Compound & Space group & Case & Functional & Remark & Result \\
\hline
tetragonal Ba$_2$CuWO$_6$ & I4/mmm, #139 & neutral $\mathrm{F_{i}}$ center, 30 atoms/cell & PBEsol+DMFT & - & largest lasting moment of a d shell in the paramagnet 0.915 μB; largest instantaneous moment of a d shell 0.975 μB \\
monoclinic PdF$_5$ & C2/c, #15 & - & PBEsol+DMFT & - & largest lasting moment of a d shell in the paramagnet 0.572 μB; largest instantaneous moment of a d shell 1.328 μB \\
cubic YCu$_3$O$_4$ & Pm$\bar{3}$n, #223 & neutral $\mathrm{V_{Cu}}$ center, 32 atoms/cell & PBEsol+DMFT & - & largest lasting moment of a d shell in the paramagnet 0.376 μB; largest instantaneous moment of a d shell 0.943 μB \\
orthorhombic lithium manganese phosphate & Cmcm, #63 & neutral $\mathrm{V_{O}}$ center (3-fold site), 28 atoms/cell & PBEsol+DMFT & not the ground state & largest lasting moment of a d shell in the paramagnet 4.869 μB; largest instantaneous moment of a d shell 4.882 μB \\
tetragonal Tl$_2$MnCl$_2$Br$_4$ & I4/mmm, #139 & - & PBEsol+DMFT & - & largest lasting moment of a d shell in the paramagnet 3.334 μB; largest instantaneous moment of a d shell 3.541 μB \\
tetragonal Cr$_2$InSe$_4$ & I4$_1$/amd, #141 & - & PBEsol+DMFT & - & largest lasting moment of a d shell in the paramagnet 3.491 μB; largest instantaneous moment of a d shell 3.680 μB \\
tetragonal diiron boride & - & - & PBEsol+DMFT & - & largest lasting moment of a d shell in the paramagnet 1.066 μB; largest instantaneous moment of a d shell 2.023 μB \\
sanmartinite (zinc tungstate) & - & $\mathrm{Ru_{Zn}}$ center, site fraction 1/4 & PBEsol+DMFT & - & largest lasting moment of a d shell in the paramagnet 0.026 μB; largest instantaneous moment of a d shell 1.026 μB \\
Al2MnWO8 & Cmmm & Cd_Al defect, 1 of 4 replaced & PBEsol+DMFT & - & largest lasting moment of a d shell in the paramagnet 2.963 μB; largest instantaneous moment of a d shell 3.175 μB \\
Fe$_2$Co$_3$ & - & (0001) film, approximately 8 Å thick, {111} in cubic notation, with manganese replacing the outermost cobalt & PBEsol+DMFT & - & largest lasting moment of a d shell in the paramagnet 3.878 μB; largest instantaneous moment of a d shell 3.971 μB \\
4H-ZnS & P63mc & Rh substituting for Zn (site 2 of 2), 1 in 16 & PBEsol+DMFT & - & largest lasting moment of a d shell in the paramagnet 2.261 μB; largest instantaneous moment of a d shell 2.385 μB \\
tetragonal VRuMo$_2$O$_{10}$ & P4, #75 & - & PBEsol+DMFT & - & largest lasting moment of a d shell in the paramagnet 0.941 μB; largest instantaneous moment of a d shell 1.611 μB \\
monoclinic calcium hexafluorotitanate & C2/m, #12 & $\mathrm{Lu_{Ca}}$ center, site fraction 1/4 & PBEsol+DMFT & doubtful: the run may have ended in a false, metastable or unconverged electronic or spin state & largest lasting moment of a d shell in the paramagnet 0.014 μB; largest instantaneous moment of a d shell 0.894 μB \\
tetragonal YCoAl$_5$ & P4/mmm, #123 & $\mathrm{Fe_{Co}}$ center, 25% Fe-doped & PBEsol+DMFT & - & largest lasting moment of a d shell in the paramagnet 0.180 μB; largest instantaneous moment of a d shell 1.663 μB \\
TaCrGaC & P-3m1 & - & PBEsol+DMFT & - & largest lasting moment of a d shell in the paramagnet 0.430 μB; largest instantaneous moment of a d shell 1.989 μB \\
rhombohedral Ca$_3$RuO$_6$ & R$\bar{3}$, #148 & - & PBEsol+DMFT & - & largest lasting moment of a d shell in the paramagnet 2.020 μB; largest instantaneous moment of a d shell 2.425 μB \\
Ti$_5$In$_4$ & - & (110) film, roughly 7 Å in thickness, outermost In sites occupied by Al & PBEsol+DMFT & - & largest lasting moment of a d shell in the paramagnet 0.396 μB; largest instantaneous moment of a d shell 1.728 μB; mass enhancement of the quasiparticles 1.303 \\
HfMn8Al3 & P3m1 & Sn substituting for Al (next to 3 Al, 1 Hf and 12 Mn), 1 in 9 & PBEsol+DMFT & - & largest lasting moment of a d shell in the paramagnet 1.511 μB; largest instantaneous moment of a d shell 2.499 μB \\
tetragonal FeCoPd$_2$ & I4/mmm, #139 & - & PBEsol+DMFT & - & largest lasting moment of a d shell in the paramagnet 2.856 μB; largest instantaneous moment of a d shell 2.983 μB \\
rhombohedral Ti$_4$V$_3$C$_3$N$_4$ & R3m, #160 & $\mathrm{Sn_{Ti}}$ center (site 1 of 4), 25% Sn-doped & PBEsol+DMFT & - & largest lasting moment of a d shell in the paramagnet 0.643 μB; largest instantaneous moment of a d shell 1.861 μB \\
NbMnRh6 & P4/mmm & V_Mn^0 center, 32-atom simulation cell & PBEsol+DMFT & - & largest lasting moment of a d shell in the paramagnet 3.730 μB; largest instantaneous moment of a d shell 3.881 μB \\
orthorhombic MnAgIn$_2$Se$_2$S$_2$ & Fmm2, #42 & - & PBEsol+DMFT & - & largest lasting moment of a d shell in the paramagnet 4.156 μB; largest instantaneous moment of a d shell 4.221 μB \\
trigonal NaPdO$_6$I & P312, #149 & - & PBEsol+DMFT & - & largest lasting moment of a d shell in the paramagnet 0.038 μB; largest instantaneous moment of a d shell 1.108 μB \\
ε-Fe$_5$Al$_8$ & - & - & PBEsol+DMFT & - & largest lasting moment of a d shell in the paramagnet 1.265 μB; largest instantaneous moment of a d shell 2.028 μB \\
CrIr5 & - & (10-10) film, about 12 Å thick ({11-20} on the underlying hexagonal axes), with Co for the outermost Ir & PBEsol+DMFT & - & largest lasting moment of a d shell in the paramagnet 1.373 μB; largest instantaneous moment of a d shell 2.409 μB; mass enhancement of the quasiparticles 2.877 \\
rhombohedral Mn$_4$GeS$_8$ & R$\bar{3}$m, #166 & neutral $\mathrm{Ge_{i}}$ center, 26 atoms/cell & PBEsol+DMFT & - & largest lasting moment of a d shell in the paramagnet 4.119 μB; largest instantaneous moment of a d shell 4.211 μB \\
tetragonal ScCoBN & P4/nmm, #129 & (100)-oriented surface, 8.2-Å-thick slab & PBEsol+DMFT & - & largest lasting moment of a d shell in the paramagnet 0.312 μB; largest instantaneous moment of a d shell 1.460 μB; mass enhancement of the quasiparticles 1.307 \\
α-GeTe & R3m & Fe substituting for Ge, 12.5% Fe & PBEsol+DMFT & - & largest lasting moment of a d shell in the paramagnet 3.864 μB; largest instantaneous moment of a d shell 3.896 μB \\
La3Rh2NiSn3 & P-62m & (10-10) surface, 6.5 Å film & PBEsol+DMFT & - & largest lasting moment of a d shell in the paramagnet 0.066 μB; largest instantaneous moment of a d shell 1.157 μB; mass enhancement of the quasiparticles 1.059 \\
tetragonal MnRh$_5$Cu$_2$ & I4/mmm, #139 & (100)-oriented surface, 3.8-Å-thick slab & PBEsol+DMFT & - & largest lasting moment of a d shell in the paramagnet 3.822 μB; largest instantaneous moment of a d shell 3.959 μB \\
hexagonal YMnC$_2$ & P6$_3$/mmc, #194 & neutral $\mathrm{V_{C}}$ center, 32 atoms/cell & PBEsol+DMFT & - & largest lasting moment of a d shell in the paramagnet 2.526 μB; largest instantaneous moment of a d shell 2.958 μB \\
tetragonal CrNbCN & P4/mmm, #123 & $\mathrm{P_{N}}$ center, site fraction 1/8 & PBEsol+DMFT & - & largest lasting moment of a d shell in the paramagnet 2.659 μB; largest instantaneous moment of a d shell 3.031 μB \\